Simulation summary

rev-vdW-DF2 run on ordered SnS₀.₇₅Se₁.₂₅ (Pm), isolated sheet, 2 layers (remark: doubtful) finished: conduction-band effective mass = 0.33 m_0
r2SCAN+D3(BJ) run on ZrSnS₄ (P2/m) (remark: doubtful: the gap is so narrow that the bands may be inverted) finished: conduction-band effective mass = 0.42 m_0
DFT-PBEsol run on ordered Al₀.₅Sc₀.₂₅Ga₀.₂₅N (Cm) finished: conduction-band effective mass = 0.51 m_0
DFT-PBEsol run on ScBr₂Cl (Pm) (remark: doubtful) finished: conduction-band effective mass = 1.18 m_0
PBE+D3(BJ) run on bismuth telluride (Bi₂Te₃) (R-3m), isolated sheet, 1 layer finished: conduction-band effective mass = 0.09 m_0
DFT-r2SCAN run on ordered Sn₀.₂₅Ge₀.₂₅Si₀.₅O₂ (P1) finished: conduction-band effective mass = 0.69 m_0
DFT-PBEsol run on In₂AlP₃ (P1) finished: conduction-band effective mass = 0.11 m_0
LAK run on TiGe₂O₆ (C2) finished: conduction-band effective mass = 1.17 m_0
DFT (LDA) run on ordered Sn₀.₅Ge₀.₅Se (Pmc2₁) finished: conduction-band effective mass = 0.24 m_0
DFT (LDA) run on In₂NCl (Pmn2₁) finished: conduction-band effective mass = 0.33 m_0
DFT (LDA) run on orthorhombic GeS (Pnma) finished: conduction-band effective mass = 0.25 m_0
DFT-PBEsol run on HfSnS₄ (Pc) finished: conduction-band effective mass = 0.55 m_0